Calculated properties

Crystal; Space group; Case; Method; Result
W2MoSe6; P-6m2; (0001) in-plane biaxial strain of -1.5%; vdW-DF3-opt1; calculated E_g^dir 1.522 eV
CsCuF6; R-3; +1.5% biaxial strain parallel to (10-10), zero out-of-plane strain; AM05; calculated E_g^dir 0.721 eV
C6H4ClNO2; P-1; at p = 4.5 GPa; LDA; calculated E_g^dir 3.075 eV
AlSiO3; P-31m; -1% [1-100] uniaxial strain; HSE; "calculated E_g^dir 7.228 eV; directional harmonic mean hole mass ⟨1/m_h*⟩⁻¹ 0.791 m0; strain-induced change in total energy 1.138 meV atom⁻¹; applied uniaxial stress (σ > 0 for tension) -3.417 GPa"